First-principles data

Crystal & Space group & Case & experimental value & Method & Remark & Result \\
\hline
CaPbTe2 & P4/mmm, #123 & - & - & r2SCAN & - & bulk modulus K 41 GPa \\
ZrMoWO8 & Cm & at 6 GPa & - & MGGAC & - & orientationally averaged effective hole mass (harmonic average) 1.854 m_e \\
MgAgScSe3 & Cm, #8 & fixed MgAgGaSe3 cell & - & HSE06 & - & theoretical band gap 2.6 eV \\
Ga4AlBAs6 & P3m1 & - & - & r2SCAN & - & density 4.975 g/cm³; average nearest-neighbor distance 2.355 Å; lattice constant a 3.917 Å; length of lattice vector c 19.25 Å; average first-shell bond length around the As site 2.400 Å \\
titanium nitride bromide & R-3m, #166 & fixed ZrNBr cell & - & r2SCAN+rVV10 & - & theoretical band gap 1.1 eV \\
Cu2ZnGeS2Te2 & C2 & +1.2% biaxial strain in the (001) plane & - & HSE06 & - & longest Cu bond length in the first coordination shell 2.340 Å; (001) out-of-plane strain -1.122 % \\
AuInSTe & R3m, #160 & - & - & rSCAN & - & atomic volume 29 Å^3/atom \\
Sr2RuCuZn6 & C2/m, #12 & +1% biaxial strain parallel to (001) & - & PBEsol & - & atomic volume 20 Å^3/atom \\
TiAgBr6 & P-1 & - & - & r2SCAN & - & atomic volume 31 Å^3/atom \\
CdSnGePAs & P1, #1 & - & - & PBEsol & - & ΔH_f 0.0 eV per atom \\
Pb3SnS4 & C2/c, #15 & - & - & SOGGA & - & ΔH_f -0.5 eV per atom \\
NbCoGe & Pnma, #62 & +2.25% uniaxial strain parallel to [001] & - & vdW-DF2 & - & density of states N(E) averaged over approximately E_F ± 0.4 eV 0.641 states/eV per atom \\
Ir4Sb4SeS3 & R3, #146 & - & - & rMGGAC & - & theoretical lowest direct band-gap energy E_dir 2.077 eV \\
NaSnF2Cl & P21/m, #11 & - & - & LDA & - & theoretical lowest direct band-gap energy E_dir 3.532 eV \\
C16H16N2S4 & P-1 & - & - & r2SCAN+D3(BJ)-ATM & - & atomic volume 11 Å^3/atom \\
barium vanadium sulfide & Pm-3m, #221 & at a pressure of 4 GPa & - & rev-vdW-DF2 & doubtful & total magnetic moment per atom 0.1 Bohr magnetons per atom \\
PbIn2Te4 & I422 & on the lattice of BaIn2Te4 & - & r2SCAN & - & theoretical lowest direct band-gap energy E_dir 1.161 eV \\
Ba2LaTaO6 & R-3, #148 & - & - & r2SCAN & doubtful: the cell's symmetry or starting geometry may have kept it from a lower structure & theoretical lowest direct band-gap energy E_dir 4.271 eV \\
HfN & P-62m & -3% biaxial strain in the (0001) plane & - & SevenNet-l3i5 (machine-learned potential) & - & strain energy 37.36 meV per atom; average of the two in-plane principal stresses (tension taken as positive) -16.04 GPa \\
TaPt6Ga & Cmmm & - & - & MACE-MPA-0 (machine-learned potential) & - & atomic volume 16 Å^3/atom \\
AmBi & R-3m, #166 & - & - & vdW-DF2 & - & density of states N(E) averaged over approximately E_F ± 0.4 eV 2.623 states/eV per atom; largest on-site spin moment 6.565 μB \\
MnAs & P63/mmc & - & ordered moment 2.7 μB (NiAs type, powder, for Mn, 293 K, magnetic form factor extrapolated to zero scattering vector, neutron diffraction) & rSCAN & - & density of states N(E) averaged over approximately E_F ± 0.2 eV 0.489 states/eV per atom; Fermi-surface average of v_F 4.679 10⁵ m/s; spin polarization near the Fermi level -3.31 %; largest on-site spin moment 3.219 μB \\
Cu2AlBO4 & I-4, #82 & - & - & r2SCAN & - & atomic volume 9 Å^3/atom \\
SnGeSi3 & Imm2 & - & - & vdW-DF2 & doubtful & electron effective mass 0.28 m_e \\
MnCu3Zn4 & P4/mmm, #123 & -1.5% biaxial strain parallel to (100) & - & r2SCAN & - & density of states N(E) averaged over approximately E_F ± 0.2 eV 0.303 states/eV per atom; spin polarization near the Fermi level -16.89 %; largest on-site spin moment 3.734 μB \\
α-oxygen (O) & - & -1.5% biaxial strain parallel to (100) & - & rVV10 & - & largest on-site spin moment 0.645 μB; strain energy 0.185 meV per atom; average of the two in-plane principal stresses (tension taken as positive) -0.109 GPa \\
NbCoNi2Al4 & P4/mmm, #123 & - & - & HSE06 & - & theoretical band gap 0.0 eV \\
Ga5Al3Se5S3 & P3m1, #156 & at a pressure of 1.5 GPa & - & r2SCAN+D3(BJ) & - & volumetric strain -4.164 % \\
Ag2SrSnSe4 & I-42m & - & - & rMS-RPBEl & - & atomic volume 28 Å^3/atom \\
Na3GaI4 & I4/mmm, #139 & +1.5% uniaxial strain parallel to [110] & - & AM05 & - & strain energy 0.435 meV per atom; longitudinal stress in uniaxial tension (+) or compression (−) 0.266 GPa \\
CoNi3Cu2 & P-3m1, #164 & - & - & HSE06 & - & density of states N(E) averaged over approximately E_F ± 0.4 eV 0.277 states/eV per atom; spin polarization near the Fermi level -19.11 %; largest on-site spin moment 2.148 μB \\
Cs2KMoF6 & Fm-3m, #225 & - & - & optPBE-vdW & - & G_VRH 18.05 GPa; VRH-averaged elastic modulus E 46.53 GPa; elastic tensor component C11 77.38 GPa; elastic tensor component C12 16.48 GPa; elastic tensor component C44 12.54 GPa; largest on-site spin moment 2.536 μB \\